Formula  Space group  Functional  Result  experiment
Ga7Li2  R3m  r2SCAN  ρ_calc 4.91 g/cm³; energy relative to competing phases -27 meV/atom; atomisation energy per atom 2.79 eV/atom  -
Sb4Se4Si  P-3m1  r²SCAN+D4  ρ_calc 5.64 g/cm³; energy relative to competing phases 174 meV/atom; total DOS at the Fermi energy 0.01 per eV per atom  -
Cs2HfO12Te3  R-3m  r2SCAN  ρ_calc 6.13 g/cm³; energy relative to competing phases -105 meV/atom; atomisation energy per atom 4.50 eV/atom  -
Ga4GeSb2Te  I-42m  r2SCAN  ρ_calc 5.42 g/cm³; energy relative to competing phases 5 meV/atom; atomisation energy per atom 3.06 eV/atom  -
A15 SbTi3  -  PBEsol  ρ_calc 6.45 g/cm³; energy relative to competing phases -35 meV/atom; total DOS at the Fermi energy 1.75 per eV per atom  -
Li2Pt2Sn  P-1  r²SCAN+rVV10  ρ_calc 11.47 g/cm³; energy relative to competing phases 35 meV/atom; atomisation energy per atom 4.41 eV/atom; total DOS at the Fermi energy 0.24 per eV per atom  -
AsTl  P63mc  r2SCAN  ρ_calc 7.53 g/cm³; energy relative to competing phases 105 meV/atom; atomisation energy per atom 2.41 eV/atom; total DOS at the Fermi energy 0.02 per eV per atom  -
C2HfZr2  C2/c  r2SCAN  ρ_calc 8.26 g/cm³; energy relative to competing phases 54 meV/atom; atomisation energy per atom 7.44 eV/atom; total DOS at the Fermi energy 0.45 per eV per atom  -
LuO4Y  Cm  r2SCAN  ρ_calc 7.26 g/cm³; energy relative to competing phases 17 meV/atom; atomisation energy per atom 6.51 eV/atom  -
CdGeP2 chalcopyrite  -  r2SCAN  ρ_calc 4.57 g/cm³; energy relative to competing phases -18 meV/atom; atomisation energy per atom 3.10 eV/atom  density = 4.48 g/cm³ (chalcopyrite)
IrO12Sb6  R-3  r2SCAN  ρ_calc 6.13 g/cm³; energy relative to competing phases 213 meV/atom; atomisation energy per atom 4.18 eV/atom  -
NiOZr3  Cmcm  r2SCAN  ρ_calc 7.21 g/cm³; energy relative to competing phases -25 meV/atom; atomisation energy per atom 6.31 eV/atom; total DOS at the Fermi energy 0.63 per eV per atom  -